Computed values

rock-salt PbTe (Fm-3m), (001) surface, 12.9 Å film
functional: WC
remark: doubtful: the k-points may have missed a band edge, or a crossing of bands
E_vac − E_CBM: 3.57 eV
experiment: PbTe (Fm-3m): electron affinity = 4.6 eV

Cd3HgZnTe5 (R3m, No. 160)
functional: PET-OMAD-S (machine-learned potential)
remark: without LO-TO splitting
ω_max(Γ): 182 cm-1

NiBr2, Te substitutional on Br in a sheet, sublattice concentration 1/24
functional: DFT (LDA)
computed HOMO-LUMO gap: 0.000 eV

Na2LiGaAs2 (Cmce), Sn substituting for As (site 1 of 2), 1 in 8
functional: DFT-PBE
substitution energy E_sub: 1.65 eV